Calculated properties

We ran DFT (PBEsol) on the (10-10) surface of MnAl5 (P6322) (12.4 Å film) (remark: doubtful) and found that its calculated band gap is 0.00 eV.